Simulation summary

## TiSi4C5 in I-4m2
GGA-PBEsol results
average volume per atom: 10.9 Å3/atom

## AgIn3As2Se2 in P-4m2
GGA-PBEsol results
second-order elastic constant C44: 24.44 GPa
Poisson's ratio (Voigt–Reuss–Hill average): 0.343
vL (polycrystal): 3.761 km s⁻¹
transverse sound velocity vt of the polycrystalline aggregate: 1.838 km s⁻¹
Debye temperature (elastic): 202.9 K

## Zn7Se6Te in Imm2
r²SCAN+D3(BJ)-ATM results
average volume per atom: 23.2 Å3/atom

## SnHg4Se4Te in R3m
rVV10 results
calculated VBM–CBM gap: 0.00 eV